DFT results

Calculations on SnI2 (tin diiodide) (P6_3mc, hexagonal) with r²SCAN+rVV10 yield a nearest neighbours (Sn–I) of 3.18 Å.

Calculations on YbAu4 (I4/m) with r²SCAN yield a nearest neighbours (Au–Au) of 2.93 Å and a nearest neighbours (Yb–Au) of 3.00 Å.